Simulation summary

- cubic yttrium(III) oxide (Ia-3, cubic), nearest-neighbor F_O–V_Y pair, charge -1, spin 1/2, on the Y site with 6 O at a mean 2.28 Å, about C1 symmetry, nucleus: Y with 6 O at 2.23 to 2.32 Å, 2.3 Å from the atom with the most spin: PBEsol on HSE06 geometries (remark: this charge is never the stable one; the isotropic part lacks core polarization) isotropic part of the ⁸⁹Y hyperfine tensor 5.46 MHz, ⁸⁹Y dipolar hyperfine coupling constant T (A∥ = A_iso + 2T) -0.45 MHz
- hafnon (hafnium orthosilicate), nearest-neighbor Y_Hf–Y_Hf pair, charge 0, spin 1, about C2h symmetry, nucleus: Y with 8 O at 2.13 to 2.45 Å, part of the defect, 2.35 Å from the atom with the most spin, mean of 2 alike: DD-PBE0 on HSE06 geometries (remark: the isotropic part lacks core polarization) isotropic part of the ⁸⁹Y hyperfine tensor 3.45 MHz, ⁸⁹Y dipolar hyperfine coupling constant T (A∥ = A_iso + 2T) 0.09 MHz